First-principles data

Formula	Symmetry	System	Functional	Remark	Result
CrCu₃S₄	No. 215	-	r²SCAN	-	average vibrational frequency of the copper atoms 135 cm^-1; average vibrational frequency of the chromium atoms 285 cm^-1; average vibrational frequency of the sulfur atoms 274 cm^-1
FeSr₂SbO₆	No. 87	-	r2SCAN+U	-	shortest Sb–O bond length 1.98 Å; shortest Fe–O bond length 2.01 Å; shortest Sr–O bond length 2.61 Å
monoclinic MgB₁₂C₂	-	-	r²SCAN	-	phonon free energy F_ph(50 K) 133 meV atom⁻¹; phonon free energy F_ph(100 K) 133 meV atom⁻¹; phonon free energy F_ph(200 K) 131 meV atom⁻¹; phonon free energy F_ph(298 K) 127 meV atom⁻¹; phonon free energy F_ph(600 K) 92 meV atom⁻¹; phonon free energy F_ph(1000 K) 0.0 meV atom⁻¹
tetragonal pentatungsten trisilicide	-	Si 2p core level, reference: silicon, in space group 227	r²SCAN	-	Fermi-level-referenced binding energy (BE) 99.57 eV; BE shift 0.78 eV; initial-state contribution to the core-level shift 0.83 eV; final-state relaxation component of ΔBE -0.05 eV
PrB₂C₂	No. 127	-	r²SCAN	-	phonon cutoff energy 160 meV
Zr₂Sb	No. 139	-	r²SCAN	-	phonon free energy F_ph(50 K) 27 meV atom⁻¹; phonon free energy F_ph(100 K) 23 meV atom⁻¹; phonon free energy F_ph(200 K) 2 meV atom⁻¹; phonon free energy F_ph(298 K) -30 meV atom⁻¹; phonon free energy F_ph(600 K) -171 meV atom⁻¹; phonon free energy F_ph(1000 K) -417 meV atom⁻¹
GaHo₃O₆	No. 36	-	r²SCAN	signs depend on the cell's orientation	r33^ion 1.48 pm/V; r23^ion -0.77 pm/V; r51^ion -0.64 pm/V; r13^ion -0.43 pm/V; r42^ion -0.42 pm/V
In₂GeS₄	No. 62	-	r2SCAN + SOC	The undoped crystal's own electrons and holes change the coefficient by 10 μV/K or more up to 10¹⁸ per cm³ at 900 K, and the second set's often at heavier doping and lower temperature too. Those values hang on the gap, and on giving electrons and holes the same relaxation time. r2SCAN usually makes a gap too narrow. HSE06 gives these bands a gap of 1.30 eV	undoped thermopower S at 600 K with relaxation time inversely proportional to the DOS -752 μV/K; undoped thermopower S at 900 K with relaxation time inversely proportional to the DOS -512 μV/K
NiY₆Br₁₀	No. 2	hole-type charge carriers	r2SCAN + SOC	The undoped crystal's own electrons and holes change the coefficient by 10 μV/K or more up to 10¹⁹ per cm³ at 600 K and up to 10²⁰ at 900 K, and the second set's often at heavier doping and lower temperature too. Those values, of which some even have their sign reversed, hang on the gap, and on giving electrons and holes the same relaxation time. r2SCAN usually makes a gap too narrow. HSE06 gives these bands a gap of 0.86 eV	Seebeck coefficient S at T = 900 K and doping concentration 1e+18 cm⁻³ -247 μV/K; Seebeck coefficient S at T = 900 K and doping concentration 1e+19 cm⁻³ -124 μV/K; Seebeck coefficient S at T = 900 K and doping concentration 1e+20 cm⁻³ 284 μV/K; Seebeck coefficient S at T = 900 K and doping concentration 1e+21 cm⁻³ 138 μV/K
Cu2CdIn2Se5	Cm	-	r2SCAN + SOC	The undoped crystal's own electrons and holes change the coefficient by 10 μV/K or more up to 10¹⁹ per cm³ at 300 K, up to 10²⁰ at 600 K and up to 10²⁰ at 900 K, and the second set's often at heavier doping and lower temperature too. Those values, of which some even have their sign reversed, hang on the gap, and on giving electrons and holes the same relaxation time. r2SCAN can close a real gap. HSE06 gives these bands a gap of 0.58 eV	undoped thermopower S at 300 K with relaxation time inversely proportional to the DOS -47 μV/K; undoped thermopower S at 600 K with relaxation time inversely proportional to the DOS -38 μV/K; undoped thermopower S at 900 K with relaxation time inversely proportional to the DOS -36 μV/K
Ta₃O₇F	No. 65	-	r²SCAN	has imaginary modes; without LO-TO splitting	maximum zone-center phonon frequency (no LO-TO splitting) 896 cm^-1
CaVP₂O₈	No. 12	-	r2SCAN+U	-	ΔH_f -2.77 eV/atom